{"formula": "SnZrHf₂O₈", "sg": "P1, no. 1", "case": "under uniaxial strain of +0.8% in the [001] direction", "xc": "r2SCAN meta-GGA", "remark": "doubtful", "orientationally averaged effective hole mass (harmonic average) [mₑ]": 2.742}
{"formula": "ordered Hf₀.₅Zr₀.₅O₂", "sg": "P2₁, no. 4", "case": "-0.8% isotropic strain within the (100) plane", "xc": "revPBE", "remark": "doubtful", "orientationally averaged effective hole mass (harmonic average) [mₑ]": 2.286}